Formula; Theory; Electron barrier from the lower sheet into the upper [eV]
2D heterostructure MoTeS/MoSe2; r2SCAN+rVV10 with HSE06 band edges; -0.873
CdI2 on PtS2; r2SCAN+rVV10 with HSE06 band edges; 0.680
PbO on ZrSe3; r2SCAN+rVV10 with HSE06 band edges; 2.55
2D heterostructure PtSTe/PdS2; r2SCAN+rVV10 with HSE06 band edges; 0.201